Simulation summary

formula & space group & theory & E$_{form}$ [eV per atom] \\
\hline
BaSrYH$_7$ & Cm & r²SCAN+rVV10 & -0.65 \\